Computed values

We ran PBEsol on Ag5 Mn1 V1 (Cm) (remark: not the ground state) and found that its shortest distance from V to its first shell of neighbours is 2.800 Å and its longest distance from V to its first shell of neighbours is 2.908 Å.
We ran PBEsol on Ba2 O6 Sn1 Zr1 (P4/mmm) (+2% [110] uniaxial strain) and found that its volume is 14.4 Å³ per atom.
When Dy2FeCo2Ga9 (Cmcm) is calculated with PBE, the energy of formation is -0.44 eV per atom.
When HfZrGe2O8 (I-4m2) is calculated with SevenNet-0+D3(BJ) (machine-learned potential), the volume is 11.9 Å³ per atom.